Simulation summary

When trigonal In2TeSe (P3m1) is calculated with PET-MAD-S 1.6+D3(BJ) (machine-learned potential), the VRH shear modulus G is 15.08 GPa, the Hill-averaged Young's modulus is 38.15 GPa, the C11 is 61.39 GPa, the C12 is 20.69 GPa, the C13 is 12.74 GPa and the C33 is 37.40 GPa. We ran LDA on a neutral carbon self-interstitial (C_{i}) in trigonal SnSi5C6 (P3m1) (36-site supercell, all Δμ = 0 relative to the elemental phases) (remark: doubtful: it includes the strain energy of another functional's geometry) and found that its defect formation energy is 5.1 eV. We ran PBE on S substituting for Se (6-fold site) in AgCrSe2 (R3m) (1 in 14) and found that its total spin magnetic moment of the cell is 21 Bohr magnetons and its largest local spin magnetic moment μ_spin is 2.990 Bohr magnetons. In experiments on MoO3 (Pnma), the band gap is 2.9 eV (crystalline). When MoO3-II (P21/m) is calculated with rev-vdW-DF2, the theoretical E_g is 1.8 eV. We ran PET-OMat-S (machine-learned potential) on substitutional bromine on the tellurium site (BrTe) in a sheet of HfSeTe (1/12 substitution) and found that its ΔE_sub is -1.0 eV. When rhombohedral FeLa2ScO6 (R-3) is calculated with PBEsol (remark: not the ground state), the directional harmonic mean hole mass ⟨1/m_h*⟩⁻¹ is 1.114 m_e and the frequency of the highest optical mode at Γ in the computed cell is 678.4 cm^-1. When a hexagonal molybdenum monophosphide(11-20) slab (slab thickness = 4.9 Å) is calculated with PBE, the E_vac − E_F is 4.7 eV. We ran HSE06 on an orthorhombic NbBiTe4(110) slab (Imma) (slab thickness = 11.4 Å) and found that its theoretical E_g is 0.0 eV. We ran r2SCAN on a tetragonal CuTi2(100) slab (I4/mmm) (slab thickness = 7.2 Å) and found that its E_vac − E_F is 3.5 eV. When an atomically thin sheet of tetragonal CdTeMoO6 (P-421m) (thickness 1 layer) is calculated with PBE+D3(BJ), the ⟨d_NN⟩ is 1.867 Å, the height difference Δz between the highest and lowest atoms is 7.891 Å and the lattice parameter a is 5.270 Å. We ran PBEsol on a neutral boron antisite on the nickel site (BNi) in orthorhombic NiFeB (Ima2) (supercell size: 24 atoms) and found that its near-Fermi-level density of states (DOS, window half-width ≈ 0.4 eV) is 0.745 states/eV per atom, its degree of spin polarisation around E_F is -31.95 %, its total spin magnetic moment of the cell is 14.47 Bohr magnetons and its largest local spin magnetic moment μ_spin is 1.919 Bohr magnetons. We ran LDA on a neutral vacant germanium site (VGe) in tetragonal Cu2LaGe2 (I4/mmm) (supercell size: 25 atoms) and found that its near-Fermi-level density of states (DOS, window half-width ≈ 0.4 eV) is 0.359 states/eV per atom. We ran LDA on a (100) thin film of SnAg3 (around 7 Å in thickness) and found that its E_vac − E_F is 4.7 eV. We ran HSE06@PBE on a sheet of MoWS4 (Cm) (2 layers) (remark: doubtful) and found that its VBM depth below vacuum is 5.5 eV. We ran PBE on rhombohedral Al4In4As3PSb4 (R3m) and found that its atomic volume is 29 Å³ per atom. We ran MACE-MPA-0 (machine-learned potential) on the (010) surface of Mg2CdO3 (Immm) (6.7 Å film) and found that its surface energy σ is 0.6 J/m2.